[r²SCAN] Ba2Bi2Si4O13 in C2/c, calculated at 600 K: lattice thermal conductivity along the a axis within a single 100 nm grain = 0.92 W/m·K, intragranular κ_lat along the b axis (grain size 100 nm) = 1.1 W/m·K, κ_L along c in a single 100 nm grain = 1.3 W/m·K
[r2SCAN+rVV10] AlSiSe in R-3m, calculated at 600 K: lattice thermal conductivity along the a axis within a single 100 nm grain = 10 W/m·K, intragranular κ_lat along the b axis (grain size 100 nm) = 10 W/m·K, κ_L along c in a single 100 nm grain = 0.64 W/m·K